Computed values

We ran optB88-vdW//rev-vdW-DF2 on the CH2NH2 adsorbate on Rh(111) (remark: the same calculation in rev-vdW-DF2 missed its lab check) and found that its formation energy relative to CH4(g), NH3(g) and H2(g) is 0.11 eV. When the gas-phase ion-pair formation e⁻ + SeH(NEtMe) → Se(NEtMe)⁺ + H⁻ + e⁻ is calculated with PBE0-D3(BJ)//ωB97X-D3(BJ) (remark: not checked against measurements), the minimum energy thermochemically required for the reaction at 0 K is 9.67 eV. When the second transition state in the aqueous oxidation of the Ge-Si bond of Ge(SiH3)2F-SiH3 (a cluster model of SiGe) by HO2⁻ (3 further explicit waters, etchant at 1 mol/L, multistep oxidation; at this point: Ge-Si breaks) is calculated with B3LYP-D4/C-PCM, the Ge–Si_LG distance (LG: leaving group) is 2.547 Å and the imaginary-mode frequency ν_i (magnitude) is 127 cm-1. We ran r2SCAN+rVV10 on an I atom (in H2ISi; bonded to Si; accepting an H bond from O) of the adsorbed product of the step O-H* + SiH2I2 → O-SiH2I* + HI on hydroxylated α-Al2O3(0001) surface with 15.3 bridging OH groups per nm² (adsorption density 0.73 nm⁻²) (remark: the product may have lower forms) and found that its iodine–silicon bond length is 2.55 Å, its H···A hydrogen-bond length (accepted from O) is 2.62 Å and its perpendicular height above the outermost heavy atom of the adsorbate-free substrate is 3.1 Å.